First-principles data

SiBr2N(CH3)2* → N(CH3)2* + SiBr2* on the Sc/Si-terminated ScSi(010) surface (lattice parameters c < a < b) / optB88-vdW//rev-vdW-DF2 (remark: the same calculation in rev-vdW-DF2 missed its lab check; only an estimate, as no saddle converged; further bonds break past the saddle) / activation barrier from the adsorbed reactant: 0.61 eV
elementary step SiH3CH3* → SiH2CH3* + H* on the EtCp-precovered (3.4 per nm²) Si-terminated CoSi2(111) surface, simulation cell of 1.49 nm² in the surface plane / RPBE//rev-vdW-DF2 (remark: the layer has a lower arrangement that the search missed; the barrier may be too high, as the path starts above the reactants' lowest state; the reactant is unbound in this method, so this means little) / activation barrier from the adsorbed reactant: 2.06 eV
the reaction Ni(cyclo[CCHCHCHCH])(NO)* → Ni(NO)* + cyclo[CCHCHCHCH]* on Ni/Si-terminated NiSi(010) (axes b < a < c) / r²SCAN+rVV10//rev-vdW-DF2 (remark: the same calculation in rev-vdW-DF2 missed its lab check; an adsorbate's ring lies on the surface, and has nearly left its metal) / activation barrier from the adsorbed reactant: 0.08 eV
the reaction HI* → H* + I* on Al/Cu-terminated θ-CuAl2(101) / rev-vdW-DF2 (remark: this method missed its lab check; the saddle is mainly another motion than the bond's breaking) / activation barrier from the adsorbed reactant: 0.07 eV / energy of the transition state relative to the gas-phase reactant: -0.23 eV